Simulation summary

Ta3As in I-4
functional: DFT-r2SCAN
E_f: -0.38 eV atom⁻¹

CoNiP₂ in Pmc2₁, no. 26
functional: DFT-r2SCAN
E_f: -0.43 eV atom⁻¹

Hf₄PdN₂ in Cmcm, no. 63
functional: DFT-r2SCAN
E_f: -1.34 eV atom⁻¹

Mg₇Ga₅ in C2/m, no. 12
functional: DFT-r2SCAN
E_f: -0.06 eV atom⁻¹

Sc₅Co₄Zn in P4/mmm, no. 123
functional: DFT-r2SCAN
E_f: -0.33 eV atom⁻¹

SrAgW2O8 in P-1
functional: DFT-r2SCAN
E_f: -2.21 eV atom⁻¹

Cu₁₃Ga₂ in P1̄, no. 2
functional: DFT-r2SCAN
E_f: -0.05 eV atom⁻¹

RbCuInBr6 in P1
functional: r²SCAN+U+rVV10
E_f: -1.01 eV atom⁻¹

Zn₄Si₂O₇(OH)₂ in Cm, no. 8
functional: DFT-r2SCAN
E_f: -2.03 eV atom⁻¹

SrMg₂In₂ in P4/nmm, no. 129
functional: DFT-r2SCAN
E_f: -0.34 eV atom⁻¹

Cu5Ga2S7 in C2
functional: DFT-r2SCAN
E_f: -0.54 eV atom⁻¹

ScRuCu₄ in F4̄3m, no. 216
functional: DFT-r2SCAN
E_f: -0.10 eV atom⁻¹